MEAM (force field) run on body-centered cubic metallic lithium, -2.25% biaxial strain in the (111) plane finished: mean in-plane stress, positive in tension = -0.320 GPa
PBEsol run on wurtzite gallium(III) nitride (P6_3mc, hexagonal), +0.75% biaxial strain in the (0001) plane (remark: doubtful) finished: mean in-plane stress, positive in tension = 2.850 GPa
LDA run on B2 MgAg (Pm-3m), +4.5% biaxial strain in the (001) plane (remark: doubtful: the k-mesh, or the interpolation on it, may be too coarse) finished: mean in-plane stress, positive in tension = 4.290 GPa
LDA run on delafossite copper(I) gallium oxide, +2% biaxial strain in the (0001) plane, other dimensions held (remark: doubtful) finished: mean in-plane stress, positive in tension = 6.400 GPa
PBEsol run on zinc-blende ZnS (F-43m), +2% biaxial strain in the (001) plane (remark: doubtful) finished: mean in-plane stress, positive in tension = 1.766 GPa